Computed values

compound & symmetry & functional & result \\
\hline
Sc$_3$Ca$_2$Sb$_4$ & P2$_1$/c, No. 14 & r²SCAN+rVV10 & log moment slope with log volume 1.09; hydrostatic bulk modulus 60.6 GPa \\
Sn$_3$YLa$_5$ & P6$_3$/mcm, No. 193 & r2SCAN & electrons per atom (filled shells, La 5d) 2.2; band centre from the Fermi level (filled shells, La 5d) -1.51 eV; electrons per atom (filled shells, La 4f) 0.1; band centre from the Fermi level (filled shells, La 4f) -1.07 eV; electrons per atom (filled shells, Y 4d) 1.9; band centre from the Fermi level (filled shells, Y 4d) -1.27 eV \\
Ba$_5$Ge$_4$ & C2/m, No. 12 & r2SCAN & volume 34.9 Å³/atom \\
CdTlAsCl$_6$ & P312, No. 149 & r²SCAN+rVV10 & electron effective mass 1.30 m_e \\
WPd4Au & Pmmm & r2SCAN & nearest neighbours (Pd–Pd) 2.64 Å; nearest neighbours (W–Pd) 2.65 Å; nearest neighbours (Au–Au) 2.78 Å \\
CoLaB & P4/nmm, No. 129 & r²SCAN+rVV10 & unscreened plasma energy of free electrons 3.25 eV; least unscreened plasma energy over polarisations 2.45 eV; lowest plasmon 11.35 eV; sunlight absorbed by an opaque piece 48 %; daylight through a 10 nm film 27 %; width of hyperbolic range 0.00 eV \\
Ca4PtAg3 & Pm & r2SCAN & elastic constant (C11) 71.9 GPa; elastic constant (C12) 39.4 GPa; elastic constant (C13) 29.1 GPa; elastic constant (C22) 74.2 GPa; elastic constant (C23) 37.3 GPa; elastic constant (C33) 55.3 GPa \\
NbTaHf$_2$C$_4$ & P2/m, No. 10 & r2SCAN & mean Bader charge (Hf) 2.03 e; mean Bader charge (Ta) 2.04 e; mean Bader charge (Nb) 1.88 e; mean Bader charge (C) -2.00 e \\
TlCePdSe3 & P21/m & r²SCAN+rVV10 & wavelength (dip in reflectance) 440 nm; reflectance (dip in reflectance) 28 % \\
Li6SeBr2Cl2 & C2/m & r2SCAN & formation energy -1.70 eV/atom \\
IrRb$_2$H$_7$ & C2/c, No. 15 & r2SCAN & nearest neighbours (Ir–H) 1.61 Å; nearest neighbours (Rb–H) 2.80 Å \\
C10H10N8 & P21/c & r²SCAN+rVV10 & electron density of states mass 1.7 m_e; effective density of conduction states at 300 K 5.7e+19 per cm³; distance to the next conduction band 0.25 eV; hole mass 3.6 m_e; hole density of states mass 7.8 m_e; effective density of valence states at 300 K 5.5e+20 per cm³ \\